Computed values

[HSE06] Na2InRhCl6 (R3), cell parameters taken from Na2LiRhCl6: total magnetic moment per atom = 0.20 Bohr magnetons per atom
[MS1] MnRh2Al3 (P4/mmm): volume = 13.0 Å3/atom
[HSE06] PbSi3CGe3 (Amm2), +0.75% biaxial strain in the (010) plane: theoretical band gap = 0.00 eV
[PBEsol] Si2N2O (Cmc21), -1.6% biaxial strain in the (100) plane: E(ε) − E(0) = 5.143 meV atom⁻¹, average of the two in-plane principal stresses (tension taken as positive) = -4.281 GPa
[HSE06] K4TlF5 (I4): theoretical Eg^dir = 5.732 eV
[r2SCANh+SOC] chalcopyrite silver thioaluminate (I-42d): theoretical band gap = 3.18 eV [expt.: band gap = 3.13 eV (chalcopyrite)]
[HSE06@PBE] caesium silver bismuth bromide double perovskite, external pressure of 1 GPa: theoretical band gap = 2.08 eV [expt.: Cs2AgBiBr6 (elpasolite (double perovskite), Fm-3m) at ambient pressure: band gap = 2.19 eV (powder, indirect)]
[EAM (force field)] TiAg3 (P63/mmc): bulk modulus B = 110 GPa